Task: estimate the HSE06 on r²SCAN+rVV10 geometries result for a free-standing (001) film of 2 cation layers cut from antipolar orthorhombic (Pbca) ZrO2 (indexed on a 10.1 × 5.3 × 5.1 Å cell, bare) (remark: not checked against measurements; the film left that phase as it relaxed, and what it became depends on the search; the k-mesh can miss a band edge).
Answer: ionisation energy (mean of both faces) 8.23 eV, electron affinity (mean of both faces) 2.75 eV and calculated band gap (counting any surface states) 5.48 eV

Q: What does r²SCAN+rVV10 give for a freestanding HfO2 membrane with (111) faces and 5 cation layers, derived from the monoclinic P21/c polymorph (with 1 HCl taken up on each face per 49 Å² cell) (remark: the same calculation in HSE06 missed its lab check; sensitive to the arrangement of H; the k-mesh can miss a band edge)?
A: The ionisation energy (from the bulk band edge, mean of both faces) is 8.13 eV.